DFT (PBEsol) predicts that MgLa2FeSe6 (space group R-3) has a volume of 22.5 Å³ per atom. SevenNet-l3i5+D3(BJ) (machine-learned potential) gives PtOF2 (space group Pca21, no. 29) a volume of 11.5 Å³ per atom. DFT (PBEsol) gives LiScTi2O6 (space group Pmc21, no. 26) a volume of 10.1 Å³ per atom. hybrid DFT (HSE06) gives LaScO2S (space group Cmcm, no. 63) a volume of 17.2 Å³ per atom.